At the r2SCAN+rVV10 level, AgIn4SbSe8 (R3m, no. 160) shows an arithmetic mean of the phonon frequencies of 122 cm-1, an equivalent Debye temperature for the first phonon frequency moment of 234 K, a largest phonon DOS gap of 0 cm-1, a zero-point energy of 22.7 meV/atom and a specific heat capacity at constant volume cV (T = 298 K) of 0.255 J g⁻¹ K⁻¹.

According to r2SCAN+rVV10, Cs3Sc2Cl9 (R-3c, no. 167) has a centroid of the Cs-projected phonon DOS of 54 cm-1, a centroid of the Sc-projected phonon DOS of 236 cm-1 and a centroid of the Cl-projected phonon DOS of 158 cm-1.

According to DFT-r2SCAN, K3LiIrO4 (C2/c, no. 15) has a centroid of the K-projected phonon DOS of 130 cm-1, a centroid of the Li-projected phonon DOS of 484 cm-1, a centroid of the Ir-projected phonon DOS of 148 cm-1 and a centroid of the O-projected phonon DOS of 386 cm-1.

According to DFT-r2SCAN, MoCr2Si6 (C222, no. 21) has a centroid of the Mo-projected phonon DOS of 251 cm-1, a centroid of the Cr-projected phonon DOS of 289 cm-1 and a centroid of the Si-projected phonon DOS of 335 cm-1.

According to r2SCAN+U, GaCrMoO6 (P4_2nm, no. 102) has a centroid of the Ga-projected phonon DOS of 217 cm-1, a centroid of the Cr-projected phonon DOS of 307 cm-1, a centroid of the Mo-projected phonon DOS of 254 cm-1 and a centroid of the O-projected phonon DOS of 465 cm-1.

At the DFT-r2SCAN level, Li2CdSiO4 (Pnma, no. 62) shows a centroid of the Li-projected phonon DOS of 436 cm-1, a centroid of the Cd-projected phonon DOS of 123 cm-1, a centroid of the Si-projected phonon DOS of 578 cm-1 and a centroid of the O-projected phonon DOS of 479 cm-1.

At the r2SCAN+rVV10 level, Zn2P2S6 (R-3) shows a centroid of the Zn-projected phonon DOS of 104 cm-1, a centroid of the P-projected phonon DOS of 414 cm-1 and a centroid of the S-projected phonon DOS of 253 cm-1.

At the DFT-r2SCAN level, Ba3Al2N4 (Pnna, no. 52) shows a centroid of the Ba-projected phonon DOS of 96 cm-1, a centroid of the Al-projected phonon DOS of 408 cm-1 and a centroid of the N-projected phonon DOS of 430 cm-1.

According to DFT-r2SCAN, SrAl4Sb2O12 (I4/m) has a centroid of the Sr-projected phonon DOS of 89 cm-1, a centroid of the Al-projected phonon DOS of 429 cm-1, a centroid of the Sb-projected phonon DOS of 254 cm-1 and a centroid of the O-projected phonon DOS of 509 cm-1.

At the DFT-r2SCAN level, NbGe2 (niobium digermanide) (P6_422, no. 181) shows a centroid of the Nb-projected phonon DOS of 185 cm-1 and a centroid of the Ge-projected phonon DOS of 173 cm-1.

According to DFT-r2SCAN, Sr6Ru3O14 (P3, no. 143) has a centroid of the Sr-projected phonon DOS of 135 cm-1, a centroid of the Ru-projected phonon DOS of 223 cm-1 and a centroid of the O-projected phonon DOS of 380 cm-1.

At the DFT-r2SCAN level, BaGeTeO6 (P312, no. 149) shows a centroid of the Ba-projected phonon DOS of 96 cm-1, a centroid of the Ge-projected phonon DOS of 278 cm-1, a centroid of the Te-projected phonon DOS of 259 cm-1 and a centroid of the O-projected phonon DOS of 473 cm-1.

At the r2SCAN+rVV10 level, YbBr2 (ytterbium(II) bromide) (Pbcn, no. 60) shows a centroid of the Yb-projected phonon DOS of 80 cm-1 and a centroid of the Br-projected phonon DOS of 99 cm-1.

According to r2SCAN+U, CaFeP2O7 (P-1, no. 2) has a centroid of the Ca-projected phonon DOS of 193 cm-1, a centroid of the Fe-projected phonon DOS of 188 cm-1, a centroid of the P-projected phonon DOS of 645 cm-1 and a centroid of the O-projected phonon DOS of 518 cm-1.

According to DFT-r2SCAN, YTiO3F (C2/m, no. 12) has a centroid of the Y-projected phonon DOS of 186 cm-1, a centroid of the Ti-projected phonon DOS of 327 cm-1, a centroid of the O-projected phonon DOS of 442 cm-1 and a centroid of the F-projected phonon DOS of 259 cm-1.

At the DFT-r2SCAN level, L10 NiCu (P4/mmm, no. 123) shows a centroid of the Ni-projected phonon DOS of 193 cm-1 and a centroid of the Cu-projected phonon DOS of 193 cm-1.

According to DFT-r2SCAN, Er2Be2GeO7 (P-42_1m, no. 113) has a centroid of the Er-projected phonon DOS of 130 cm-1, a centroid of the Be-projected phonon DOS of 705 cm-1, a centroid of the Ge-projected phonon DOS of 317 cm-1 and a centroid of the O-projected phonon DOS of 486 cm-1.

At the DFT-r2SCAN level, takedaite (calcium orthoborate) shows a centroid of the Ca-projected phonon DOS of 225 cm-1, a centroid of the B-projected phonon DOS of 896 cm-1 and a centroid of the O-projected phonon DOS of 470 cm-1.

According to DFT-r2SCAN, Y3BiRu4O14 (R-3m) has a centroid of the Y-projected phonon DOS of 162 cm-1, a centroid of the Bi-projected phonon DOS of 98 cm-1, a centroid of the Ru-projected phonon DOS of 243 cm-1 and a centroid of the O-projected phonon DOS of 426 cm-1.

At the r2SCAN+U level, KZnCrF6 (P-31c) shows a centroid of the K-projected phonon DOS of 128 cm-1, a centroid of the Zn-projected phonon DOS of 186 cm-1, a centroid of the Cr-projected phonon DOS of 338 cm-1 and a centroid of the F-projected phonon DOS of 301 cm-1.

According to DFT-r2SCAN, SrAg2S2 (P-3m1, no. 164) has a centroid of the Ag-projected phonon DOS of 65 cm-1, a centroid of the Sr-projected phonon DOS of 118 cm-1 and a centroid of the S-projected phonon DOS of 210 cm-1.

According to DFT-r2SCAN, zinc-blende MnSe (F-43m) has a centroid of the Mn-projected phonon DOS of 160 cm-1 and a centroid of the Se-projected phonon DOS of 141 cm-1.

At the DFT-r2SCAN level, PrPdZn (P-62m) shows a centroid of the Pr-projected phonon DOS of 97 cm-1, a centroid of the Pd-projected phonon DOS of 98 cm-1 and a centroid of the Zn-projected phonon DOS of 112 cm-1.

According to r2SCAN+rVV10, CsC3N3Se3 (C2/c, no. 15) has a centroid of the Cs-projected phonon DOS of 54 cm-1, a centroid of the C-projected phonon DOS of 700 cm-1, a centroid of the N-projected phonon DOS of 506 cm-1 and a centroid of the Se-projected phonon DOS of 124 cm-1.

According to DFT-r2SCAN, C14 WFe2 has a centroid of the W-projected phonon DOS of 117 cm-1 and a centroid of the Fe-projected phonon DOS of 252 cm-1.

According to r2SCAN+U, infinite-layer LaNiO2 has a centroid of the La-projected phonon DOS of 116 cm-1, a centroid of the Ni-projected phonon DOS of 203 cm-1 and a centroid of the O-projected phonon DOS of 343 cm-1.

According to DFT-r2SCAN, Hf2Si (I4/mcm) has a centroid of the Hf-projected phonon DOS of 127 cm-1 and a centroid of the Si-projected phonon DOS of 322 cm-1.

According to DFT-r2SCAN, Ba2InO3Br (P4/nmm, no. 129) has a centroid of the Ba-projected phonon DOS of 100 cm-1, a centroid of the In-projected phonon DOS of 174 cm-1, a centroid of the O-projected phonon DOS of 320 cm-1 and a centroid of the Br-projected phonon DOS of 100 cm-1.

According to r2SCAN+rVV10, ZnSnSbP (I2_12_12_1, no. 24) has an arithmetic mean of the phonon frequencies of 169 cm-1, an equivalent Debye temperature for the first phonon frequency moment of 324 K, a largest phonon DOS gap of 68 cm-1, a zero-point energy of 31.4 meV/atom and a specific heat capacity at constant volume cV (T = 298 K) of 0.276 J g⁻¹ K⁻¹.

According to DFT-r2SCAN, YF3 (yttrium fluoride) (Cmcm, no. 63) has a centroid of the Y-projected phonon DOS of 195 cm-1 and a centroid of the F-projected phonon DOS of 306 cm-1.

According to DFT-r2SCAN, SrCa2S3 (Immm, no. 71) has a centroid of the Sr-projected phonon DOS of 131 cm-1, a centroid of the Ca-projected phonon DOS of 176 cm-1 and a centroid of the S-projected phonon DOS of 209 cm-1.

According to DFT-r2SCAN, ordered SrHf0.25Zr0.75O3 (P-1, no. 2) has a centroid of the Sr-projected phonon DOS of 129 cm-1, a centroid of the Hf-projected phonon DOS of 164 cm-1, a centroid of the Zr-projected phonon DOS of 234 cm-1 and a centroid of the O-projected phonon DOS of 385 cm-1.